Calculated properties

Ti₆NbRu₅ (Immm) by r2SCAN → reflectance (450 nm) 59 %, reflectance (550 nm) 61 %, reflectance (633 nm) 61 %, reflectance (650 nm) 61 %